Compound & Space group & System & Theory & Remark & A$_{iso}$(¹⁹⁷Au) [MHz] & Axial hyperfine constant b of the ¹⁹⁷Au nucleus (where A∥ = a + 2b) [MHz] \\
\hline
alpha-Al$_2$O$_3$ & R-3c, #167 & point defect Au$_{\mathrm{Al}}$, charge 0, spin 1, about C3 symmetry, nucleus: Au with 6 O at 2.06 to 2.16 Å, part of the defect and with the most spin & hybrid DFT (HSE06) & transition-metal guests' couplings missed their lab check; the orbital term is left out, and may be large & -149 & -1.61 \\